Calculated properties

1. W (110), bare, reaction BuSH → C4H9* + S* + H* (in which further bonds part too; BuSH = butanethiol), supercell area 1.13 nm², p_gas = 10 Pa: transition-state theory on r2SCAN+rVV10 (remark: this method missed its lab check on sticking probabilities; a lower path may exist; other bonds change too; with estimated vibrations) common logarithm of the net per-site reaction rate in s⁻¹ at 150 °C, competition from other reactions ignored 3.2, common logarithm of the net per-site reaction rate in s⁻¹ at 250 °C, competition from other reactions ignored 4.3, common logarithm of the net per-site reaction rate in s⁻¹ at 350 °C, competition from other reactions ignored 4.3, common logarithm of the net per-site reaction rate in s⁻¹ at 450 °C, competition from other reactions ignored 4.3
2. Si(100)-(2×1):H with one H per dimer atom, reaction Si-H* + B2H6 → Si-B2H5* + H2, supercell area 1.18 nm², p_gas = 10 Pa: transition-state theory on HSE06-D3(BJ)//r2SCAN+rVV10 (remark: r2SCAN+rVV10 missed its lab check on sticking probabilities; a lower path may exist; other bonds change too) common logarithm of the net per-site reaction rate in s⁻¹ at 150 °C, competition from other reactions ignored -11.4, common logarithm of the net per-site reaction rate in s⁻¹ at 250 °C, competition from other reactions ignored -8.8, common logarithm of the net per-site reaction rate in s⁻¹ at 350 °C, competition from other reactions ignored -7.0, common logarithm of the net per-site reaction rate in s⁻¹ at 450 °C, competition from other reactions ignored -5.6
3. cyclo[C(C(CH3)2)CHCHC(CH3)CHCH]* on Ru(0001): r2SCAN+rVV10//rev-vdW-DF2 (remark: the same calculation in rev-vdW-DF2 missed its lab check) E_f (vs. CH4(g), H2(g)) 6.60 eV
4. Ag in place of one Co atom 0.7 Å below the Si-terminated CoSi2(111) surface, Ag relaxes off the site: BEEF-vdW on rescaled rev-vdW-DF2 geometries (remark: the same calculation in rev-vdW-DF2 missed its lab check on pure metals; the thin clean slab is slightly more stable with its upper planes slid) E_f(Ag_Co) vs. solid Ag and FM bulk Co 1.61 eV, energy change on moving the impurity to this site from an equivalent site 3.8 Å below the surface -1.48 eV
5. InGaZnO4 (amorphous, low density, 4.75 g/cm³), H atom (of a hydroxyl; nearest O at 0.981 and 2.16 Å; its O has Ga at 1.97 Å (which has 4 O), In at 2.14 Å (5 O), Zn at 2.47 Å (4 O)) at interstitial H (charge +1; as a hydroxyl; nearest metals Ga at 2.4 Å, In at 2.7 Å, Zn at 2.9 Å, In at 2.9 Å and Zn at 3.2 Å): r²SCAN (remark: such values missed their lab check, which had only other elements; a learned potential made the glass) NQCC C_Q for ²H 0.249 MHz, electric field gradient asymmetry parameter 0.09
6. hydroxylated m-HfO2(-111) with terminal and bridging OH coverages of 2.3 and 2.3 nm⁻², surface Hf atom (bonded to 7 O; 1.5 Å below the adsorbate-free surface's top heavy atom) beside intact adsorbed SF6, adsorption density 0.76 nm⁻²: r2SCAN+rVV10 d_min(Hf–O) 2.10 Å, longest Hf–O bond length 2.29 Å
7. HNEtMe adsorbed on bare NiSi(010), in the setting Pnma, whose b is the shortest axis, molecular adsorption, coverage 0.89 nm⁻²: rev-vdW-DF2 (remark: may include a relaxation of the slab itself; the thin slab distorts; the surface is metastable, as it has a lower form) shortest N-Si bond length between adsorbate and surface 1.98 Å
8. free-standing θ-Al2O3(100) slab (C2/m) with 5 cation layers, Miller indices referred to a 11.8 × 2.9 × 5.6 Å cell, clean surface: r2SCAN+rVV10 (remark: not checked against measurements) mean cation–anion bond length in cation layer 1 (numbered from the higher-vacuum-level side) 1.830 Å, mean cation–anion bond length in cation layer 2 (numbered from the higher-vacuum-level side) 1.847 Å, mean cation–anion bond length in cation layer 3 (numbered from the higher-vacuum-level side) 1.852 Å, mean cation–anion bond length in cation layer 4 (numbered from the higher-vacuum-level side) 1.848 Å, mean cation–anion bond length in cation layer 5 (numbered from the higher-vacuum-level side) 1.839 Å
9. elementary step AlH2I* + * → AlH2* + I* on Mo(110): r2SCAN+rVV10//rev-vdW-DF2 (remark: the same calculation in rev-vdW-DF2 missed its lab check; a bond is so stretched that an adsorbate may be little more than its pieces) activation energy from the adsorbed reactant 0.03 eV
10. single Si vacancy at the Si-terminated (110) surface of C49 TiSi2, surface reconstructed within the as-cleaved cell, lowest-energy structure found: PBEsol (remark: the same calculation in r2SCAN missed its lab check on pure metals' adatoms; a lower path may exist; this form of the face wouldn't be stable in equilibrium) migration energy perpendicular to [001] 1.00 eV
11. bare Rh(111), O atom (bonded to H and C, and to Rh of the surface; donating an H bond to O) of intact adsorbed acetylacetone (enol), coverage 1.01 per nm²: r2SCAN ΔSCF on r2SCAN+rVV10 geometries (remark: not checked against measurements) core-level O 1s binding-energy shift (relative to O bonded to H and C in gaseous Hacac, after adding the adsorbate-free surface's work function) -1.36 eV, initial-state part of the O 1s shift (relative to O bonded to H and C in gaseous Hacac, after adding the adsorbate-free surface's work function) 1.51 eV, final-state (screening) part of the O 1s shift (relative to O bonded to H and C in gaseous Hacac, after adding the adsorbate-free surface's work function) -2.87 eV
12. alpha-quartz silica, Pt_i center, charge +1, spin 1/2, about C2 symmetry, nucleus: O with 2 Si at 1.63 to 1.64 Å, 2.52 Å from the atom with the most spin, mean of 2 alike: r2SCAN on HSE06 geometries C_Q(¹⁷O) -5.05 MHz, Voronoi atomic spin population ρ 0.063 electrons